DFT results

r²SCAN predicts that In_i near the amorphous SiO2/amorphous InGaZnO4 interface, model 2 (0.6 Å into the amorphous SiO2 from interface 1, bonded to 6 O at charge +3, bonded to 6 O at charge +1, Fermi level at the VBM of amorphous InGaZnO4, against tetragonal In) (remark: one site in one model; not checked against measurements) has a formation energy (charge +2) of -2.76 eV and a formation energy (charge +1) of -1.81 eV.
HSE06 gives interstitial O near the SiO2/4H-SiC interfaces on both polar faces (model 3) (0.7 Å into the amorphous SiO2 from interface 1, the Si face, (0001), of 4H-SiC against SiO2, bonded to 1 C + 1 Si at charge +2, bonded to 2 Si at charge -2, Fermi level at the VBM of 4H-SiC, against O2 molecules) (remark: one site in one model; a charge may be bound only by the small cell; not checked against measurements) a formation energy (charge -1) of 0.01 eV.
rev-vdW-DF2 gives CH2C(C)O/RuAl(110) with mixed Al/Ru termination (remark: this method missed its lab check) a formation energy (against CH4(g), H2O(g) and H2(g)) of 3.22 eV.
optB88-vdW//rev-vdW-DF2 predicts that CH2* on Mo(110) at an acac precoverage of 2.3 nm⁻² (1.75 nm² cell, acac: acetylacetonate) (remark: the same calculation in rev-vdW-DF2 missed its lab check on clean surfaces; the layer rearranges into a lower form than its reference) has a formation energy (against CH4(g) and H2(g)) of 0.55 eV.
rev-vdW-DF2 gives adsorbed OH on Si-terminated TaSi2(10-12) carrying 11.8 pre-adsorbed O per nm² (1.53 nm² cell) (remark: this method missed its lab check on clean surfaces; the surface itself rearranges; the layer rearranges into a lower form than its reference; the layer has a lower arrangement that the search missed) a formation energy (against H2O(g) and H2(g)) of -2.23 eV and a change in adsorption energy from the clean surface (positive if weaker) of -1.12 eV.
HISS predicts that H_i close to the Si(111)–Si3N4 boundary (2.4 Å into the Si from interface 2, bonded to 1 Si at charge +1, bonded to 1 Si at charge -1, Fermi level at the VBM of Si, against H2 molecules) (remark: one site in one model; not checked against measurements) has a formation energy (charge +1) of -0.73 eV, a formation energy (charge 0) of 1.25 eV and a formation energy (charge -1) of 2.62 eV.
HISS predicts that a Ge vacancy near the interface of HfO2 on Ge(001) (7.5 Å into the Ge from interface 1, the upper (001) face of Ge against HfO2, at a site bonded to 4 Ge, Fermi level at the VBM of Ge, against Ge) (remark: one site in one model; not converged with the cell's size; not checked against measurements) has a formation energy (charge -1) of 4.01 eV and a formation energy (charge -2) of 4.53 eV.
HSE06 predicts that O_i close to the Si(111)–SiO2 boundary (0.5 Å into the Si from interface 2, bonded to 2 Si at charge 0, bonded to 2 Si at charge -2, Fermi level at the VBM of Si, against O2 molecules) (remark: one site in one model; not checked against measurements) has a formation energy (charge 0) of -3.15 eV.
optB88-vdW//rev-vdW-DF2 predicts that SiHI2 adsorbate on Ni/Si-terminated NiSi(111) with a preadsorbed Me-amd density of 1.9 nm⁻² (1.54 nm² cell, Me-amd: N,N'-dimethylacetamidinate) (remark: the same calculation in rev-vdW-DF2 missed its lab check on clean surfaces; the layer rearranges into a higher form than its reference, and a lower one may exist; the search may have missed a lower arrangement of the layer) has a formation energy (against HI(g), SiH4(g) and H2(g)) of -2.82 eV.
r²SCAN+rVV10//rev-vdW-DF2 predicts that AlH(acac) adsorbed on Al/Cu-terminated η2-CuAl(001) (axes b < c < a) (acac: acetylacetonate) (remark: the same calculation in rev-vdW-DF2 missed its lab check) has a formation energy (against Al(s), CH4(g), H2O(g) and H2(g)) of 2.34 eV.
RPBE//rev-vdW-DF2 predicts that SiH2CH3 adsorbed on Ni-terminated δ-Ni2Si(100) (axes b < a < c) precovered with 5.7 Cl per nm² (1.05 nm² cell) (remark: the same calculation in rev-vdW-DF2 missed its lab check on clean surfaces; the layer rearranges into a higher form than its reference, and a lower one may exist) has a formation energy (against CH4(g), SiH4(g) and H2(g)) of -0.11 eV and a change in adsorption energy from the clean surface (positive if weaker) of 0.82 eV.
HSE06 predicts that interstitial hydrogen in amorphous indium lanthanum oxide (In:La = 5:1) (mean over sites, Fermi level at the conduction band minimum, against ½H2) (remark: a learned potential made the glass; not checked against measurements) has a formation energy (charge +1) of -0.80 eV and a formation energy (charge -1, counting only the hydride at -1) of 1.19 eV.
HISS predicts that a near-interfacial V_O center in the Al2O3 (amorphous)/β-Ga2O3(-201) stack (3.3 Å into the β-Ga2O3 from interface 1, at a site bonded to 3 Ga, Fermi level at the VBM of β-Ga2O3, against O2 molecules) (remark: one site in one model; not checked against measurements) has a formation energy (charge +2) of -2.38 eV, a formation energy (charge +1) of 1.53 eV and a formation energy (charge 0) of 5.13 eV.
optB88-vdW//rev-vdW-DF2 predicts that adsorbed SiH3SiH2 on Ir(211) bearing 1.6 preadsorbed 1,1,1,5,5,5-hexafluoroacetylacetonate (hfac) groups per nm² (1.82 nm² cell, hfac: hexafluoroacetylacetonate) (remark: the same calculation in rev-vdW-DF2 missed its lab check on clean surfaces; a bond is so stretched that an adsorbate may be little more than its pieces) has a formation energy (against SiH4(g) and H2(g)) of -2.13 eV.
HSE06 gives O_i point defect near the interface of a-Al2O3 on a-InGaZn4O7 (4.4 Å into the amorphous Al2O3 from interface 1, bonded to 3 Al at charge +2, bonded to 4 Al at charge -2, Fermi level at the VBM of amorphous InGaZn4O7, against O2 molecules) (remark: one site in one model; the defect moves or rebonds away from this site; its depth differs with its charge; not checked against measurements) a formation energy (charge +1) of 0.10 eV.
r²SCAN gives interstitial H near the interface of HfO2/SiO2 on Si(110) (0.6 Å into the Si from interface 1, the upper (110) face of Si against SiO2, bonded to 1 Si at charge +1, bonded to 1 Si at charge -1, Fermi level at the VBM of Si, against H2 molecules) (remark: one site in one model; not checked against measurements) a formation energy (charge +1) of 0.48 eV and a formation energy (charge 0) of 1.43 eV.
HSE06 predicts that substitutional Al on the Si site near the interface of SiO2 on the polar faces of Al0.25Ga0.75N (3.7 Å into the amorphous SiO2 from interface 1, the metal face, (0001), of Al0.25Ga0.75N against SiO2, at a site bonded to 4 O, Fermi level at the VBM of Al0.25Ga0.75N, against fcc Al and Si) (remark: one site in one model; a hybrid's energy for a metal is a doubtful reference; not checked against measurements) has a formation energy (charge -1) of 3.14 eV.
RPBE//rev-vdW-DF2 gives CH3C(C)C(C)CH3 on Ru/Si-terminated RuSi(110) (CsCl type) with 14.4 Si/nm² precoverage (0.97 nm² cell) (remark: the same calculation in rev-vdW-DF2 missed its lab check on clean surfaces; the surface itself rearranges; the layer rearranges into a higher form than its reference, and a lower one may exist) a formation energy (against CH4(g) and H2(g)) of 7.71 eV and a change in adsorption energy from the clean surface (positive if weaker) of -0.60 eV.
r²SCAN+rVV10//rev-vdW-DF2 predicts that Al(N(CH3)2)3Cl adsorbed on Al/Cu-terminated θ-CuAl2(101) (remark: the same calculation in rev-vdW-DF2 missed its lab check; the surface itself rearranges) has a formation energy (against Al(s), CH4(g), NH3(g), HCl(g) and H2(g)) of 1.41 eV.
HISS predicts that the H interstitial at the SiO2/Si0.75Ge0.25(110) interface (Si0.75Ge0.25 strained to Si) (1.3 Å into the amorphous SiO2 from interface 1, bonded to 1 O at charge +1, bonded to 1 Si at charge -1, Fermi level at the VBM of Si0.75Ge0.25, against H2 molecules) (remark: one site in one model; not checked against measurements) has a formation energy (charge +1) of 0.49 eV.
rev-vdW-DF2 predicts that MoBr2/Mo3Si(110) (Si-terminated, Si precoverage 17.7 nm⁻²) (1.35 nm² cell) (remark: this method missed its lab check on clean surfaces; the surface itself rearranges; the search may have missed a lower arrangement of the layer) has a formation energy (against Mo(s), HBr(g) and H2(g)) of -2.44 eV and a change in adsorption energy from the clean surface (positive if weaker) of 0.04 eV.
RPBE//rev-vdW-DF2 predicts that CH3CHI on Cp-precovered Ru(0001) (1.9 Cp/nm²) (1.59 nm² cell) (remark: the same calculation in rev-vdW-DF2 missed its lab check on clean surfaces; an adsorbed state may be short-lived) has a formation energy (against CH4(g), HI(g) and H2(g)) of 3.49 eV.
r²SCAN+rVV10//rev-vdW-DF2 gives cyclo[C(CH3)(SiI2)CHCHCHCH] adsorbed on Si-terminated ZrSi2(021) (axes c < a < b) (remark: the same calculation in rev-vdW-DF2 missed its lab check; some starts fell apart, so it may be short-lived) a formation energy (against CH4(g), SiH4(g), HI(g) and H2(g)) of 4.33 eV.
HSE06 (relaxed in HSE06) predicts that the N2 interstitial in melt-quenched amorphous InGaZnO4 (quench rate: 270 K/ps) (at a site beside a void where it rests at charge 0 as an N2 molecule, with N bonded to no metal, and N bonded to In at 2.52 Å, Fermi level at the conduction band minimum, against N2 gas) (remark: a learned potential made the glass; not checked against measurements; without dispersion; one site in one model) has a formation energy (charge 0) of 1.12 eV.